Simulation summary

Crystal & Case & Method & Shortest Si–Si bond length [Å] & Longest Si–Si bond [Å] & Substrate–adsorbate bond distance d(Si–C) [Å] \\
\hline
pristine p(2×2)-reconstructed Si(100) with buckled dimers & surface Si atom (bonded to 3 Si, and to C of the adsorbate; 0.4 Å below the adsorbate-free surface's top heavy atom) beside intact adsorbed acetic acid, surface concentration Γ = 0.85 nm⁻² & r2SCAN+rVV10 & 2.33 & 2.34 & 2.03 \\